Within r²SCAN, IrOF2 (C2/c, no. 15) is found to have a density of 8.71 g/cm³, an energy above competing phases of 113 meV/atom, a cohesive energy of 4.17 eV/atom and a states at Fermi level of 0.48 per eV per atom.